At the r2SCAN+rVV10 level, a top Cd atom (originally bonded to 7 F) carrying 1 H (the surface has 1 F fewer) on CdF$_2$(111) (1.50 nm² surface cell) (remark: a state may be metastable) shows a Bader charge of the Cd atom of 1.39 e, an outward displacement of the Cd atom of 0.05 Å, a length of the Cd atom's shortest bond to the surface of 2.35 Å and a number of the Cd atom's remaining bonds to the surface of 6.